Computed values

elemental silicon in Fd-3m, W interstitial at the 30° Shockley partial dislocation, Burgers vector 1/6⟨112⟩, line along ⟨110⟩, glide plane (111), core structure: glide set, with its core atoms paired along the line, one defect per 15.4 Å of line; r²SCAN; dNN(W) at the dislocation core, q = 0: 2.38 Å; Löwdin charge on W at the dislocation core in charge state 0: 0.07 e; core-centre distance of the minimum-energy site, charge 0: 3.4 Å; Voronoi excess volume, before segregation, of its most favourable core site at charge 0: 2.2 %